HSE06 predicts that monoclinic Rb₃GdO₃ (space group C2/m) has a calculated energy band gap of 3.39 eV.
r2SCAN gives tetragonal NdOsSi₃ (space group I4mm) (remark: 4f levels left out) a calculated energy band gap of 0.00 eV.